First-principles data

crystal  space group  case  experiment  functional  remark  E$_{form}$ [eV]
Mg6CdZnO8  P2/m  neutral Mg vacancy (site 4 of 4), 32-atom cell, from the pure elements  -  PBEsol  -  8.39
ZnCdSSe  R3m, No. 160  neutral Cd vacancy defect (Vac$_{\mathrm{Cd}}$), 28-atom cell, chemical potentials of the pure elements  -  PBE  doubtful: it includes the strain energy of another functional's geometry  3.22
caesium lithium sulphate  P6$_{3}$, No. 173  neutral O vacancy defect (Vac$_{\mathrm{O}}$) (5-fold site), 28-atom cell, chemical potentials of the pure elements  -  PBEsol  doubtful: it includes the strain energy of another functional's geometry  3.30
ordered Sn$_{0.25}$Si$_{0.25}$Ge$_{0.5}$  Pm, No. 6  neutral Ge vacancy defect (Vac$_{\mathrm{Ge}}$) (site 1 of 6), 24-atom cell, chemical potentials of the pure elements  -  PBE  -  1.14
CdPbSeTe  R3m, No. 160  neutral Te vacancy defect (Vac$_{\mathrm{Te}}$), +3% biaxial epitaxial strain on (0001) (ordered-phase indexing), 28-atom simulation cell, elemental phases as reference  -  LDA  -  1.89
Al$_{4}$TaTi  Amm2, No. 38  neutral interstitial H atom (H$_{\mathrm{i}}$), 36-atom cell, chemical potentials of the pure elements  -  PBE  -  0.43
Si$_{4}$GeC$_{3}$  P-43m, No. 215  neutral Si vacancy defect (Vac$_{\mathrm{Si}}$), 32-atom cell, chemical potentials of the pure elements  -  LDA  doubtful: it includes the strain energy of another functional's geometry  1.85
Al$_{2}$ScAs$_{3}$  P-6m2, No. 187  neutral Sc vacancy defect (Vac$_{\mathrm{Sc}}$), 24-atom cell, chemical potentials of the pure elements  -  PBEsol  -  3.75
face-centered cubic tin  -  neutral vacancy (Vac$_{\mathrm{Sn}}$), 27-atom cell, chemical potentials of the pure elements  Sn (I41/amd): vacancy formation energy = 0.5 eV (average of experimental values)  GFN1-xTB (tight binding)  -  2.00
GeSi2N4  Cc  neutral Si interstitial, 28-atom cell, from the pure elements  -  PBE  doubtful  7.33
Ti$_{4}$C$_{3}$  C2/m, No. 12  neutral native C interstitial (C$_{\mathrm{i}}$), +3% biaxial (10-10) strain, 28-atom supercell, Ti-rich conditions  -  LDA  doubtful: it includes the strain energy of another functional's geometry  0.22
half-Heusler lanthanum platinum bismuthide  -  neutral Pt vacancy defect (Vac$_{\mathrm{Pt}}$), 24-atom cell, chemical potentials of the pure elements  -  PBEsol  -  1.11
3R-gallium(II) selenide  -  neutral Se-on-Ga antisite defect (Se$_{\mathrm{Ga}}$) (site 2 of 2), 28-atom cell, Se-rich growth conditions  -  LDA  doubtful: it includes the strain energy of another functional's geometry  1.61
tetragonal scheelite bismuth orthovanadate  -  neutral Bi vacancy defect (Va$_{\mathrm{Bi}}$), 24-atom cell, chemical potentials of the pure elements  -  LDA  doubtful: it includes the strain energy of another functional's geometry  8.46
HfSSnTe3  Pm  neutral S-on-Sn antisite, 24-site supercell, all Δμ = 0 relative to the elemental phases  -  PET-OMat-S (machine-learned potential)  doubtful: it includes the strain energy of another functional's geometry  1.22
TiZrSe$_{2}$Te$_{2}$  -  neutral Se vacancy defect (Vac$_{\mathrm{Se}}$) (next to 1 Ti and 2 Zr) in a sheet, 36-atom cell, chemical potentials of the pure elements  -  r2SCAN  doubtful: it includes the strain energy of another functional's geometry  3.15
hexagonal Ge2Bi2Te5  P-3m1  neutral Ge interstitial, 36-atom cell, from the pure elements  -  MACE-MPA-0 (machine-learned potential)  doubtful: it includes the strain energy of another functional's geometry  0.96
SbFeO3  R3c  neutral Sb vacancy, 30-atom cell, from the pure elements  -  PBE  doubtful: it includes the strain energy of another functional's geometry  2.69
Mo$_{2}$W$_{2}$Ge$_{3}$Si$_{5}$  Pm, No. 6  neutral Si-on-W antisite defect (Si$_{\mathrm{W}}$) (next to 4 Ge and 6 Si), 24-atom cell, chemical potentials of the pure elements  -  PBE  doubtful: it includes the strain energy of another functional's geometry  4.29
L12 trinickel silicide  -  neutral interstitial H atom (H$_{\mathrm{i}}$), 32-atom cell, Si-rich growth conditions  -  SevenNet-0 (machine-learned potential)  -  0.20
ordered W$_{0.25}$Mo$_{0.75}$Te$_{2}$  Pmm2, No. 25  neutral Te vacancy defect (Vac$_{\mathrm{Te}}$) (site 3 of 4), 24-atom cell, chemical potentials of the pure elements  -  LDA  doubtful: it includes the strain energy of another functional's geometry  3.41
CuAl  P4/mmm, No. 123  neutral Cu vacancy defect (Vac$_{\mathrm{Cu}}$), 32-atom cell, Al-rich growth conditions  -  PBE+D3  doubtful: it includes the strain energy of another functional's geometry  0.05
Mo2S3Se  P3m1  neutral S-on-Se antisite, 24-atom cell, from the pure elements  -  PET-OMat-S+D3(BJ) (machine-learned potential)  -  -0.54
ordered Ge$_{1.5}$Si$_{1.5}$N$_{4}$  P-6, No. 174  neutral N vacancy defect (Vac$_{\mathrm{N}}$) (next to 3 Ge), 28-atom cell, chemical potentials of the pure elements  -  MACE-MPA-0 (machine-learned potential)  -  2.27
ordered Mg$_{0.5}$Zn$_{0.5}$O  C2/m, No. 12  neutral Mg vacancy defect (Vac$_{\mathrm{Mg}}$), 48-atom cell, chemical potentials of the pure elements  -  r2SCAN  doubtful  7.78
α-VSO$_{5}$  P4/n, No. 85  neutral interstitial H atom (H$_{\mathrm{i}}$), 28-atom cell, chemical potentials of the pure elements  -  PBEsol  -  -0.11
NbTaK$_{2}$O$_{6}$  P4/mmm, No. 123  neutral O vacancy defect (Vac$_{\mathrm{O}}$) (next to 1 Nb and 1 Ta), 30-atom cell, chemical potentials of the pure elements  -  LDA  -  6.03
Mo$_{2}$WSi$_{6}$  C222, No. 21  neutral W vacancy defect (Vac$_{\mathrm{W}}$), 36-atom cell, chemical potentials of the pure elements  -  PBEsol  -  2.69
Mo$_{2}$W$_{2}$S$_{5}$Se$_{3}$  P3m1, No. 156  neutral S vacancy defect (Vac$_{\mathrm{S}}$) (site 5 of 5), 36-atom cell, chemical potentials of the pure elements  -  r2SCAN+D3(BJ)  -  3.68
MnRbSb  P4/nmm, No. 129  neutral Rb vacancy defect (Vac$_{\mathrm{Rb}}$), -1.5% biaxial epitaxial strain on (001) (ordered-phase indexing), 24-atom simulation cell, elemental phases as reference  -  r2SCAN+rVV10  doubtful: it includes the strain energy of another functional's geometry  1.40
IrLaSi$_{3}$  I4mm, No. 107  neutral Si vacancy defect (Vac$_{\mathrm{Si}}$) (4-fold site), 25-atom cell, chemical potentials of the pure elements  -  r2SCAN  -  2.15
AuLiO  Cmme, No. 67  neutral Li vacancy defect (Vac$_{\mathrm{Li}}$), 24-atom cell, chemical potentials of the pure elements  -  MACE-MPA-0 (machine-learned potential)  -  2.62